Simulation summary

HSE06+D3 gives HRhS₂ (Pmn2₁, No. 31) (-1% biaxial strain parallel to (010)) a longest distance from Rh to its first shell of neighbours of 2.362 Å and a strain normal to the (010) plane of 1.183 %.